Computed values

| Crystal | Space group | Case | Theory | Calculated energy band gap [eV] | measured |
|---|---|---|---|---|---|
| 2H-SiC | P63mc | +2.4% uniaxial strain along [1-100], other dimensions held | GW (G₀W₀@HSE06) | 3.53 | unstrained SiC (2H, P63mc): band gap = 3.2 eV |